First-principles data

PbZrO3 (Pbam), Fe on Pb's site, on the 4g site with 4 O neighbours at a mean 2.50 Å / HSE06 / distance from the Fe atom to its nearest neighbour, O (charge 0) 1.95 Å / displacement of the Fe atom from the lattice site (charge 0) 1.05 Å / distance from the Fe atom to its nearest neighbour, O (charge -1) 2.02 Å / displacement of the Fe atom from the lattice site (charge -1) 1.26 Å / distance from the Fe atom to its nearest neighbour, O (charge -3) 2.06 Å / displacement of the Fe atom from the lattice site (charge -3) 1.62 Å